Simulation summary

compound	space group	functional	result
Ca4Hg3Zn4F18	P-1, No. 2	r2SCAN meta-GGA	net magnetic moment μ 0.00 μB/atom
BiSn3Se4Br	Cm, No. 8	r2SCAN, of the electrons alone, at long wavelengths	birefringence Δn 0.650; refractive index (RI) 4.222